DFT results

Compound	Space group	System	Method	Remark	Result
TaSi2	P6222	Sn migration by the vacancy mechanism, on Si's site, paired with a vacancy of Si	RPBE on r²SCAN geometries	not checked against measurements; activation energies built on it missed their lab check	migration barrier (along [1-10]) 0.97 eV; upper bound on the migration barrier (in all three dimensions) 1.12 eV; top of the highest hop in which the guest moves (above the lowest guest-vacancy pair) 0.60 eV
4H-silicon carbide	-	chromium hopping between interstitial positions, path: the lowest for long-range travel within one plane, charge +1	r²SCAN	a change of spin could lower the barrier; not checked against measurements	migration barrier 3.22 eV; migration volume (positive if pressure raises the barrier) 8.5 Å³